Compound & Space group & Case & Functional & Energy cost of the most favorable two-atom site exchange from a machine learning interatomic potential, in cells relaxed by that potential and not by DFT [eV] & Energy above the parent crystal of the most favorable other chemical ordering, from a machine-learning interatomic potential in cells optimized by it and not by DFT (smallest cells, or any if clearly below the parent) [meV atom⁻¹] \\
\hline
CuInRh2 & Fm-3m & pair: Cu In & a learned potential & 0.35 & 12 \\